First-principles data

AlFe3 [P4/mmm], substitutional Co on the Fe site (Co(Fe)) (next to 4 Al and 10 Fe), 1 of 24 replaced; GGA-PBEsol; substitution energy: -0.27 eV
ordered Ba0.5Sr0.5Cd2 [F-43m]; rMS-RPBEl (remark: doubtful: it includes the strain energy of another functional's geometry); E_f: -0.30 eV/atom
ilmenite-type TiNiO3, substitutional Pt on the Ni site (Pt(Ni)), 1 of 8 replaced; DD-r²SCANH (remark: not the ground state); calculated HOMO-LUMO gap: 1.595 eV; total spin magnetic moment of the cell: 14 μ_B; maximum site-projected spin moment: 1.725 μ_B
Ga4NP2As (11-20) [P3m1], d_slab = 3.7 Å; HLE17; electron affinity χ: 3.95 eV
AuCu [Pm-3m], (110) surface, 4.3 Å film; r2SCAN meta-GGA; electron work function: 4.97 eV
GaAl3Cu4Se2Te6 [P1]; r2SCAN meta-GGA; density: 5.308 g/cm3; average distance from each atom to its closest neighbor: 2.493 Å; lattice parameter a: 7.235 Å; unit cell dimension b: 7.244 Å; cell parameter along the c axis: 8.382 Å; mean Ga–neighbor distance (4 nearest neighbors): 2.621 Å
Zr5C3N2 [C2/m], Nb substituting for Zr (site 3 of 3), 1 in 15; mBEEF; electronic density of states near the Fermi level (within about 0.4 eV): 0.242 states/eV per atom
MgCdHg8S8Se2 [C2]; MACE-MPA-0 (machine-learned potential); E_f: -0.32 eV/atom
Mg5Ni [P-62m], Ca substituting for Mg (next to 10 Mg and 2 Ni), 1 in 30; r2SCAN meta-GGA; electronic density of states near the Fermi level (within about 0.4 eV): 0.427 states/eV per atom
V4N3 [I4/mmm]; PBEsol+DMFT; largest long-lived d-shell local moment in the paramagnetic state: 0.328 μ_B; largest instantaneous d-electron local moment: 1.800 μ_B
Hf2PdZnGe2 [Pmc21]; HSE06 hybrid DFT; electronic density of states near the Fermi level (within about 0.4 eV): 0.422 states/eV per atom
Al2CoRu2 (001) [I4/mmm], d_slab = 21.1 Å; HSE06 hybrid DFT (remark: doubtful: it includes the strain energy of another functional's geometry); surface energy: 1.27 J m⁻²
CuSr2 (010) [C2/m], d_slab = 6.4 Å; vdW-DF3-opt2 (remark: doubtful); electronic density of states near the Fermi level (within about 0.2 eV): 0.745 states/eV per atom
Pt3VSe8 [P2/m], neutral Se on the Pt site (Se(Pt)) (site 2 of 3), calculated in a cell of 24 atoms; r²SCAN+rVV10; electronic density of states near the Fermi level (within about 0.4 eV): 0.368 states/eV per atom; spin polarisation in the vicinity of the Fermi level: 38.47 %; total spin magnetic moment of the cell: 3.037 μ_B; maximum site-projected spin moment: 1.786 μ_B
SrTeO4 (001) [C2/c], d_slab = 4.1 Å; HSE06 hybrid DFT; calculated E_g (direct): 3.288 eV
In2Ag8Mg (100) [C2/m], d_slab = 7.2 Å; vdW-DF-C09 (remark: doubtful: it includes the strain energy of another functional's geometry); surface energy: 1.20 J m⁻²
BiTeSeCl4 [P-1]; HSE06+D3; volume per atom: 32.9 Å³ per atom
SnPb4Te5 (100) [I4/mmm], d_slab = 9.1 Å; HSEsol; calculated E_g (direct): 1.088 eV; vs measured: Pb0.8Sn0.2Te (alloy, Fm-3m): band gap = 0.21 eV (300 K, p-type, near-surface region, from extrapolation of capacitance curve, electrolyte capacitance-voltage)
SrRaBr4 [R-3m], substitutional Bi on the Sr site (Bi(Sr)), 1 of 4 replaced; r2SCAN meta-GGA; lattice parameter a: 5.480 Å; cell parameter along the c axis: 25.98 Å; average distance from the impurity site to the 8 nearest atoms: 3.270 Å; relative change in mean atomic volume: 0.201 %
Al4Ta2Sc [I4/mmm], substitutional Cd on the Sc site (Cd(Sc)), 1 of 4 replaced; GGA-PBEsol; substitution energy: 2.52 eV
Tl4Br3At [Cmmm], substitutional Pb on the Tl site (Pb(Tl)) (next to 2 At and 4 Br), 1 of 16 replaced; HSE06 hybrid DFT; calculated widest gap in the density of states around E_F: 2.292 eV; calculated HOMO-LUMO gap: 0.000 eV
Pd3As2 (010) [Ibam], d_slab = 20.5 Å; GGA-PBEsol; electronic density of states near the Fermi level (within about 0.2 eV): 0.378 states/eV per atom
MgRbH2F [P4/mmm], neutral Mg interstitial (Mg(i)), 40-atom cell, chemical potentials of the pure elements; r2SCAN meta-GGA; energy of formation: 5.36 eV
WTaN [P31m], neutral N vacancy defect (Vac(N)) (site 2 of 2), calculated in a cell of 27 atoms; LAK; electronic density of states near the Fermi level (within about 0.4 eV): 0.476 states/eV per atom
Bi2Ba5O2 [P4/mmm]; HSE06 hybrid DFT; calculated widest gap in the density of states around E_F: 0.728 eV; calculated HOMO-LUMO gap: 0.728 eV
Pt2Nb2S4TeSe3 [P1]; GAM (remark: doubtful: it includes the strain energy of another functional's geometry); E_f: -0.20 eV/atom
Zr2TaMoC4 [P1], Sc substituting for Ta, 1 in 4; HSE06 hybrid DFT; electronic density of states near the Fermi level (within about 0.4 eV): 0.278 states/eV per atom
Al4SrO7 [C2/c]; r2SCAN meta-GGA; E_f: -3.32 eV/atom
Cu2HgSiS2Se2 [C2], B substituting for Si, 1 in 4; GGA-PBEsol; substitution energy: 1.05 eV
NbTe5 [Cmcm], substitutional Sb on the Nb site (Sb(Nb)), 1 of 6 replaced; HSE06+D3(BJ); substitution energy: 2.38 eV
SrScAs [P4/nmm], (100) surface, 19.1 Å film; HSE06 hybrid DFT (remark: doubtful: it includes the strain energy of another functional's geometry); surface energy: 0.79 J m⁻²
Cu2GeS3 (100) [Cmc21], d_slab = 11.0 Å; HISS (remark: doubtful: it includes the strain energy of another functional's geometry); surface energy: 0.23 J m⁻²